| compound | space group | case | method | near-Fermi-level density of states (DOS, window half-width ≈ 0.2 eV) [states/eV per atom] |
|---|---|---|---|---|
| Ti6GeSi2 | P-62m | (10-10) surface plane, 11.9 Å slab | SG4 | 1.013 |
| TiHf4N5 | I4/m | (100) surface plane, 10.6 Å slab | DFT (r2SCAN) | 0.382 |